First-principles data

Y3P2Se [P-3m1] by r²SCAN → average volume per atom 23.3 Å3/atom
HfZr [C2/m] by r²SCAN → average volume per atom 22.9 Å3/atom